{"formula": "monoclinic HfTe3", "sg": "No. 11", "xc": "r2SCAN+rVV10", "shear modulus [GPa]": 20, "Young's modulus [GPa]": 50}
{"formula": "triclinic NH3OF4", "sg": "No. 1", "xc": "r2SCAN+rVV10", "shear modulus [GPa]": 6, "Young's modulus [GPa]": 16}
{"formula": "monoclinic Sm2CuFeO6", "sg": "No. 14", "xc": "r2SCAN+U", "shear modulus [GPa]": 82, "Young's modulus [GPa]": 215}
{"formula": "CuCdScO3", "sg": "R3m", "xc": "r2SCAN+rVV10", "shear modulus [GPa]": 26, "Young's modulus [GPa]": 73}
{"formula": "monoclinic BaSrTh2V4O12", "sg": "No. 6", "xc": "r2SCAN+U", "shear modulus [GPa]": 79, "Young's modulus [GPa]": 205}
{"formula": "hexagonal GaNbN2", "sg": "No. 194", "xc": "DFT (PBEsol)", "shear modulus [GPa]": 176, "Young's modulus [GPa]": 437}
{"formula": "orthorhombic KCuO", "sg": "No. 63", "xc": "DFT (r2SCAN)", "shear modulus [GPa]": 11, "Young's modulus [GPa]": 28}
{"formula": "ScHfAu4", "sg": "P4/mmm", "xc": "DFT (r2SCAN)", "shear modulus [GPa]": 60, "Young's modulus [GPa]": 160}
{"formula": "orthorhombic Co2BC", "sg": "No. 38", "xc": "DFT (r2SCAN)", "shear modulus [GPa]": 126, "Young's modulus [GPa]": 320}
{"formula": "rhombohedral Cs2NaP3O9", "sg": "No. 146", "xc": "DFT (r2SCAN)", "shear modulus [GPa]": 11, "Young's modulus [GPa]": 29}
{"formula": "Ti2NbWC4", "sg": "P2/m", "xc": "DFT (r2SCAN)", "shear modulus [GPa]": 215, "Young's modulus [GPa]": 522}
{"formula": "Cs4CuTa3F22", "sg": "P-1", "xc": "r2SCAN+rVV10", "shear modulus [GPa]": 6, "Young's modulus [GPa]": 16}